## GdNiP (gadolinium nickel phosphide) (P6_3/mmc, No. 194)
DFT (r2SCAN) results
density ρ: 7.94 g cm⁻³
cohesion energy: 5.31 eV/atom
D(EF): 0.37 per eV per atom

## KBaBi2O6 (potassium barium bismuth oxide) (Fm-3m, No. 225)
DFT-PBE results
net magnetization: 0.00 μB per atom

## P-aurous bromide
DD-r2SCANH with spin-orbit coupling results
DD-r²SCANH direct–fundamental gap difference Eg,dir − Eg: 0.00 eV

## Cs2CaH4 (cesium calcium hydride) (I4/mmm, No. 139)
DFT (r2SCAN) results
density ρ: 3.15 g cm⁻³
signed distance to the hull of all other phases (positive above): -5 meV atom⁻¹
cohesion energy: 2.28 eV/atom